First-principles data

r2SCAN meta-GGA predicts that a Ga atom (bonded to 4 O; 3.97 Å from the defect) at interstitial H (charge -1; as H on metal; nearest metals Ga at 1.5 Å, In at 2.0 Å, In at 2.8 Å, Ga at 3.1 Å and In at 3.5 Å) in In-Ga-O in the amorphous phase (In:Ga at. ratio 1:1) (remark: not checked against measurements; a learned potential made the glass; usually not the lowest form at this charge; without the cell's charged background, about 0.2 eV higher per unit of positive charge; with the core hole its sign may differ) has a Ga 1s binding energy shift in the initial-state approximation, relative to the Ga mean in the pristine film of -0.36 eV and a change in the atom's initial-state Ga 1s binding energy on introducing the defect of 0.06 eV.
r2SCAN meta-GGA predicts that a Ga atom (bonded to 5 O; 3.52 Å from the defect) at interstitial H (charge +1; as a hydroxyl; nearest metals Ga at 2.3 Å, In at 2.6 Å, In at 2.6 Å, Ga at 2.7 Å and Ga at 2.7 Å) in In-Ga-O in the amorphous phase (In:Ga at. ratio 1:2) (remark: not checked against measurements; a learned potential made the glass; without the cell's charged background, about 0.2 eV higher per unit of positive charge; with the core hole its sign may differ) has a Ga 1s binding energy shift in the initial-state approximation, relative to the Ga mean in the pristine film of 0.45 eV and a change in the atom's initial-state Ga 1s binding energy on introducing the defect of 0.26 eV.
r2SCAN meta-GGA gives a Ga atom (with a share of the trapped electrons; neighbours O at 1.89, 1.89 and 1.99 Å; nearest metal Ga at 2.43 Å; 1.57 Å from the defect) at an O vacancy (charge 0; the missing O was bonded to 3 Ga; nearest metals Ga at 1.5 Å, Ga at 1.6 Å, Ga at 2.6 Å, Ga at 3.5 Å and Zn at 3.5 Å) in amorphous indium gallium zinc oxide with an atomic ratio of In:Ga:Zn = 1:4:1 (remark: not checked against measurements; a learned potential made the glass; with the core hole its sign may differ) a Ga 1s binding energy shift in the initial-state approximation, relative to the Ga mean in the pristine film of 0.24 eV and a change in the atom's initial-state Ga 1s binding energy on introducing the defect of -0.11 eV.
r2SCAN meta-GGA gives a Ga atom (bonded to 5 O; 3.79 Å from the defect) at two interstitial H from a split H2 (charge 0; as one H on metal and a hydroxyl; the metals nearest to either H are Zn at 1.6 Å, Ga at 2.4 Å, Zn at 2.5 Å, Ga at 2.6 Å and Zn at 2.7 Å) in low-density a-InGaZnO4 model with ρ = 5.53 g·cm⁻³ (remark: not checked against measurements; a learned potential made the glass; with the core hole its sign may differ) a Ga 1s binding energy shift in the initial-state approximation, relative to the Ga mean in the pristine film of -0.21 eV and a change in the atom's initial-state Ga 1s binding energy on introducing the defect of -0.04 eV.
r2SCAN meta-GGA predicts that a Ga atom (bonded to 4 O; 3.66 Å from the defect) at an O vacancy holding two H (charge 0; as two H on metals; the missing O was bonded to 3 In and 1 Ga; nearest metals Ga at 1.8 Å, In at 2.3 Å, In at 2.4 Å, In at 2.5 Å and In at 3.6 Å) in amorphous In-Ga-Zn oxide (In:Ga:Zn = 10:1:1) (remark: not checked against measurements; a learned potential made the glass; includes a lasting rearrangement of the glass; with the core hole its sign may differ) has a Ga 1s binding energy shift in the initial-state approximation, relative to the Ga mean in the pristine film of 0.24 eV and a change in the atom's initial-state Ga 1s binding energy on introducing the defect of -0.14 eV.
r2SCAN meta-GGA predicts that a Ga atom (bonded to 5 O; 3.53 Å from the defect) at an O vacancy holding two H (charge 0; as two H on metals; the missing O was bonded to 2 In and 2 Ga; nearest metals Ga at 1.6 Å, Ga at 1.9 Å, In at 2.9 Å, In at 3.4 Å and In at 3.5 Å) in amorphous indium gallium zinc oxide with an atomic ratio of In:Ga:Zn = 3:2:1 (remark: not checked against measurements; a learned potential made the glass; includes a lasting rearrangement of the glass; with the core hole its sign may differ) has a Ga 1s binding energy shift in the initial-state approximation, relative to the Ga mean in the pristine film of 0.48 eV and a change in the atom's initial-state Ga 1s binding energy on introducing the defect of 0.38 eV.
r2SCAN meta-GGA gives a Ga atom (bonded to 4 O; 3.79 Å from the defect) at an O vacancy holding one H (charge -1; as H on metal; the missing O was bonded to 1 In and 2 Ga; nearest metals Ga at 1.6 Å, In at 1.7 Å, Ga at 2.2 Å, Ga at 3.3 Å and In at 3.4 Å) in In-Ga-O in the amorphous phase (In:Ga at. ratio 1:5) (remark: not checked against measurements; a learned potential made the glass; metals trap two of the electrons, and in HSE06 such forms are almost never as stable as charge +1; includes a lasting rearrangement of the glass; without the cell's charged background, about 0.2 eV higher per unit of positive charge; with the core hole its sign may differ) a Ga 1s binding energy shift in the initial-state approximation, relative to the Ga mean in the pristine film of 0.14 eV and a change in the atom's initial-state Ga 1s binding energy on introducing the defect of -0.21 eV.
r2SCAN meta-GGA gives a Ga atom (bonded to 4 O; 2.63 Å from the defect) at interstitial H (charge -1; as a hydroxyl; nearest metals Zn at 2.3 Å, Zn at 2.4 Å, Ga at 2.6 Å, Zn at 2.9 Å and Ga at 2.9 Å) in amorphous Ga-Zn oxide (Ga:Zn = 1:1) (remark: not checked against measurements; a learned potential made the glass; metals trap two of the electrons; includes a lasting rearrangement of the glass; without the cell's charged background, about 0.2 eV higher per unit of positive charge; with the core hole its sign may differ) a Ga 1s binding energy shift in the initial-state approximation, relative to the Ga mean in the pristine film of -0.35 eV and a change in the atom's initial-state Ga 1s binding energy on introducing the defect of -0.47 eV.
r2SCAN meta-GGA predicts that a Ga atom (bonded to 4 O; 2.39 Å from the defect) at interstitial H (charge +1; as a hydroxyl; nearest metals Ga at 2.4 Å, In at 2.5 Å, In at 2.5 Å, Zn at 2.7 Å and Ga at 2.9 Å) in amorphous indium gallium zinc oxide with an atomic ratio of In:Ga:Zn = 1:3:2 (remark: not checked against measurements; a learned potential made the glass; without the cell's charged background, about 0.2 eV higher per unit of positive charge; with the core hole its sign may differ) has a Ga 1s binding energy shift in the initial-state approximation, relative to the Ga mean in the pristine film of 0.22 eV and a change in the atom's initial-state Ga 1s binding energy on introducing the defect of 0.21 eV.
r2SCAN meta-GGA gives a Ga atom (bonded to 5 O; to 4 O without the defect; 3.68 Å from the defect) at interstitial H (charge -1; as H on metal; nearest metals Ga at 1.6 Å, Ga at 2.0 Å, Ga at 2.5 Å, Ga at 3.1 Å and Zn at 3.4 Å) in Ga-Zn-O in the amorphous phase (Ga:Zn at. ratio 2:1) (remark: not checked against measurements; a learned potential made the glass; usually not the lowest form at this charge; without the cell's charged background, about 0.2 eV higher per unit of positive charge; with the core hole its sign may differ) a Ga 1s binding energy shift in the initial-state approximation, relative to the Ga mean in the pristine film of 0.05 eV and a change in the atom's initial-state Ga 1s binding energy on introducing the defect of -0.52 eV.
r2SCAN meta-GGA gives a Ga atom (bonded to 4 O; 3.58 Å from the defect) at an O vacancy (charge +2; the missing O was bonded to 3 Ga; nearest metals Ga at 1.6 Å, Ga at 2.0 Å, Ga at 2.1 Å, Ga at 3.6 Å and Ga at 3.6 Å) in amorphous Ga2O3 (remark: not checked against measurements; a learned potential made the glass; includes a lasting rearrangement of the glass; without the cell's charged background, about 0.2 eV higher per unit of positive charge; with the core hole its sign may differ) a Ga 1s binding energy shift in the initial-state approximation, relative to the Ga mean in the pristine film of 0.20 eV and a change in the atom's initial-state Ga 1s binding energy on introducing the defect of -0.22 eV.
r2SCAN meta-GGA gives a Ga atom (neighbours O at 1.89, 1.90, 1.92, 1.93 and 1.94 Å; nearest metal Ga at 3.03 Å; 2.58 Å from the defect) at interstitial H (charge +1; as a hydroxyl; nearest metals Ga at 2.3 Å, Ga at 2.6 Å, In at 2.7 Å, Ga at 2.8 Å and In at 3.0 Å) in amorphous indium gallium zinc oxide with an atomic ratio of In:Ga:Zn = 1:2:1 (remark: not checked against measurements; a learned potential made the glass; without the cell's charged background, about 0.2 eV higher per unit of positive charge; with the core hole its sign may differ) a Ga 1s binding energy shift in the initial-state approximation, relative to the Ga mean in the pristine film of 0.01 eV and a change in the atom's initial-state Ga 1s binding energy on introducing the defect of 0.51 eV.
r2SCAN meta-GGA predicts that a Ga atom (bonded to 4 O; 2.46 Å from the defect) at interstitial H (charge +1; as a hydroxyl; nearest metals Ga at 2.5 Å, In at 2.7 Å, In at 2.9 Å, Zn at 3.1 Å and Ga at 3.1 Å) in amorphous indium gallium zinc oxide with an atomic ratio of In:Ga:Zn = 2:3:1 (remark: not checked against measurements; a learned potential made the glass; without the cell's charged background, about 0.2 eV higher per unit of positive charge; with the core hole its sign may differ) has a Ga 1s binding energy shift in the initial-state approximation, relative to the Ga mean in the pristine film of -0.31 eV and a change in the atom's initial-state Ga 1s binding energy on introducing the defect of 0.20 eV.
r2SCAN meta-GGA gives a Ga atom (bonded to 4 O; 2.97 Å from the defect) at interstitial H (charge -1; as H on metal; nearest metals Zn at 1.6 Å, In at 1.9 Å, Ga at 2.8 Å, In at 2.9 Å and Ga at 3.0 Å) in amorphous indium gallium zinc oxide with an atomic ratio of In:Ga:Zn = 4:1:1 (remark: not checked against measurements; a learned potential made the glass; usually not the lowest form at this charge; includes a lasting rearrangement of the glass; without the cell's charged background, about 0.2 eV higher per unit of positive charge; with the core hole its sign may differ) a Ga 1s binding energy shift in the initial-state approximation, relative to the Ga mean in the pristine film of 0.12 eV and a change in the atom's initial-state Ga 1s binding energy on introducing the defect of 0.02 eV.
r2SCAN meta-GGA predicts that a Ga atom (neighbours O at 1.83, 1.88 and 1.89 Å; H at 1.62 Å; nearest metal Zn at 2.82 Å; 1.62 Å from the defect) at an O vacancy holding one H (charge -1; as H on metal; the missing O was bonded to 1 Ga and 3 Zn; nearest metals Ga at 1.8 Å, Zn at 2.1 Å, Zn at 2.2 Å, Zn at 2.8 Å and Zn at 3.2 Å) in Ga-Zn-O in the amorphous phase (Ga:Zn at. ratio 1:2) (remark: not checked against measurements; a learned potential made the glass; metals trap two of the electrons, and in HSE06 such forms are almost never as stable as charge +1; without the cell's charged background, about 0.2 eV higher per unit of positive charge; with the core hole its sign may differ) has a Ga 1s binding energy shift in the initial-state approximation, relative to the Ga mean in the pristine film of 0.49 eV and a change in the atom's initial-state Ga 1s binding energy on introducing the defect of 0.15 eV.
r2SCAN meta-GGA gives a Ga atom (bonded to 4 O; 3.65 Å from the defect) at interstitial H (charge +1; as a hydroxyl; nearest metals In at 2.6 Å, Ga at 2.6 Å, In at 2.7 Å, In at 2.8 Å and In at 3.5 Å) in amorphous In-Ga oxide (In:Ga = 2:1) (remark: not checked against measurements; a learned potential made the glass; without the cell's charged background, about 0.2 eV higher per unit of positive charge; with the core hole its sign may differ) a Ga 1s binding energy shift in the initial-state approximation, relative to the Ga mean in the pristine film of 0.03 eV and a change in the atom's initial-state Ga 1s binding energy on introducing the defect of 0.01 eV.
r2SCAN meta-GGA predicts that a Ga atom (bonded to 4 O; 3.57 Å from the defect) at an O vacancy (charge +2; the missing O was bonded to 3 Ga; nearest metals Ga at 1.8 Å, Ga at 1.9 Å, Ga at 2.6 Å, Ga at 3.2 Å and Ga at 3.3 Å) in Ga-Zn-O in the amorphous phase (Ga:Zn at. ratio 5:1) (remark: not checked against measurements; a learned potential made the glass; includes a lasting rearrangement of the glass; without the cell's charged background, about 0.2 eV higher per unit of positive charge; with the core hole its sign may differ) has a Ga 1s binding energy shift in the initial-state approximation, relative to the Ga mean in the pristine film of 0.34 eV and a change in the atom's initial-state Ga 1s binding energy on introducing the defect of 0.35 eV.
r2SCAN meta-GGA predicts that a Ga atom (neighbours O at 1.83, 1.88 and 1.88 Å; H at 1.63 Å; nearest metal Ga at 3.14 Å; 1.63 Å from the defect) at an O vacancy holding two H (charge 0; as two H on metals; the missing O was bonded to 2 In and 1 Ga; nearest metals In at 1.8 Å, Ga at 2.0 Å, In at 2.9 Å, Zn at 3.1 Å and In at 3.3 Å) in amorphous indium gallium zinc oxide with an atomic ratio of In:Ga:Zn = 3:1:1 (remark: not checked against measurements; a learned potential made the glass; includes a lasting rearrangement of the glass; with the core hole its sign may differ) has a Ga 1s binding energy shift in the initial-state approximation, relative to the Ga mean in the pristine film of 0.61 eV and a change in the atom's initial-state Ga 1s binding energy on introducing the defect of 0.43 eV.
r2SCAN meta-GGA predicts that a Ga atom (neighbours O at 1.84, 1.85 and 1.87 Å; H at 1.62 Å; nearest metal Zn at 2.95 Å; 1.62 Å from the defect) at an O vacancy holding two H (charge 0; as two H on metals; the missing O was bonded to 2 Ga and 1 Zn; nearest metals Ga at 1.8 Å, Zn at 2.0 Å, Ga at 2.8 Å, Zn at 3.2 Å and Zn at 3.3 Å) in amorphous Ga-Zn oxide (Ga:Zn = 1:5) (remark: not checked against measurements; a learned potential made the glass; includes a lasting rearrangement of the glass; with the core hole its sign may differ) has a Ga 1s binding energy shift in the initial-state approximation, relative to the Ga mean in the pristine film of 0.58 eV and a change in the atom's initial-state Ga 1s binding energy on introducing the defect of 0.41 eV.
r2SCAN meta-GGA gives a Ga atom (bonded to 4 O; 3.65 Å from the defect) at an O vacancy holding one H (charge -1; as H on metal; the missing O was bonded to 2 In and 2 Ga; nearest metals Ga at 1.8 Å, In at 2.3 Å, In at 2.6 Å, Ga at 3.4 Å and Ga at 3.5 Å) in In-Ga-O in the amorphous phase (In:Ga at. ratio 3:1) (remark: not checked against measurements; a learned potential made the glass; the structure isn't a minimum in HSE06; it may ionize in a larger cell; metals trap two of the electrons, and in HSE06 such forms are almost never as stable as charge +1; includes a lasting rearrangement of the glass; without the cell's charged background, about 0.2 eV higher per unit of positive charge; with the core hole its sign may differ) a Ga 1s binding energy shift in the initial-state approximation, relative to the Ga mean in the pristine film of 0.23 eV and a change in the atom's initial-state Ga 1s binding energy on introducing the defect of 0.30 eV.
r2SCAN meta-GGA predicts that a Ga atom (bonded to 4 O; 3.65 Å from the defect) at an O vacancy holding one H (charge -1; as H on metal; the missing O was bonded to 1 Ga and 2 Zn; nearest metals Ga at 1.6 Å, Zn at 1.7 Å, Zn at 2.3 Å, Zn at 3.1 Å and Zn at 3.2 Å) in amorphous indium gallium zinc oxide with an atomic ratio of In:Ga:Zn = 1:1:4 (remark: not checked against measurements; a learned potential made the glass; metals trap two of the electrons, and in HSE06 such forms are almost never as stable as charge +1; without the cell's charged background, about 0.2 eV higher per unit of positive charge; with the core hole its sign may differ) has a Ga 1s binding energy shift in the initial-state approximation, relative to the Ga mean in the pristine film of 0.31 eV and a change in the atom's initial-state Ga 1s binding energy on introducing the defect of 0.14 eV.
r2SCAN meta-GGA gives a Ga atom (bonded to 4 O; to 5 O without the defect; 3.08 Å from the defect) at interstitial H (charge +1; as a hydroxyl; nearest metals Zn at 2.4 Å, Ga at 2.4 Å, In at 2.4 Å, Zn at 2.6 Å and In at 2.7 Å) in amorphous In-Ga-Zn oxide (In:Ga:Zn = 2:1:3) (remark: not checked against measurements; a learned potential made the glass; includes a lasting rearrangement of the glass; without the cell's charged background, about 0.2 eV higher per unit of positive charge; with the core hole its sign may differ) a Ga 1s binding energy shift in the initial-state approximation, relative to the Ga mean in the pristine film of 0.23 eV and a change in the atom's initial-state Ga 1s binding energy on introducing the defect of 0.15 eV.